Simulation summary

GaN8ScY6 in P3m1, #156 by SevenNet-0+D3(BJ) (machine-learned potential) -> softest optical mode frequency at q = 0 (negative if unstable) 64.79 cm^-1
Al3Pd2U in P6/mmm, #191 by DFT (PBEsol) (remark: not the ground state) -> softest optical mode frequency at q = 0 (negative if unstable) 94.54 cm^-1
AgAs4BC4 in P-43m, #215 by DFT (PBEsol) -> softest optical mode frequency at q = 0 (negative if unstable) -44.03 cm^-1, one-third of the trace of the high-frequency dielectric tensor 4.145, strong-absorption onset (α = 10 μm⁻¹) 2.629 eV, optical reflectivity at a wavelength of 589 nm 21.86 %, n(589 nm) 2.756, optical extinction coefficient at a wavelength of 589 nm 0.000
Nb2Ir2GaBi in I-42d by MACE-MPA-0 (machine-learned potential) -> softest optical mode frequency at q = 0 (negative if unstable) 80.28 cm^-1
Mg4Mn3S6Se in R3m, #160 by SevenNet-0 (machine-learned potential) -> softest optical mode frequency at q = 0 (negative if unstable) 32.99 cm^-1
RbIrF6 in R-3m by SevenNet-0 (machine-learned potential) -> softest optical mode frequency at q = 0 (negative if unstable) -39.22 cm^-1
Cl3CsHg in Pm-3m, #221, with the lattice vectors of CsPbCl3 by DFT (r2SCAN) -> softest optical mode frequency at q = 0 (negative if unstable) -54.36 cm^-1
AlHf7N2 in Fm-3m, #225 by PET-MAD-S 1.6 (machine-learned potential) -> softest optical mode frequency at q = 0 (negative if unstable) 62.74 cm^-1